(0001)-oriented wurtzite Zn0.67Mg0.33O between shorted (110)-oriented tungsten electrodes, thickness 8 cation planes, ordered alloy, minority cation in zigzag chains, electrode bcc W strained to match the film, single polar domain
functional: r2SCAN+rVV10
remark: not checked against measurements
mean out-of-plane polar cation-anion offset in the bulk: 0.61 Å

short-circuited Al(001)/BaTiO3(001)/Al(001) capacitor with a tetragonal P4mm film, 16 cation planes thick, ending in TiO2 below and BaO above, fcc Al strained to fit the film, started as one domain, polarized away from the top interface
functional: r2SCAN+rVV10
remark: not checked against measurements
mean out-of-plane polar cation-anion offset in the bulk: 0.14 Å